DFT results

Sc5Rh4Si6 (Immm)
functional: r2SCAN+rVV10
enthalpy of formation: -1.08 eV atom⁻¹

Ti<sub>2</sub>HfN<sub>2</sub> (#71), (010)-oriented surface
functional: DFT-r2SCAN
E<sub>surf</sub>: 1.94 J m-2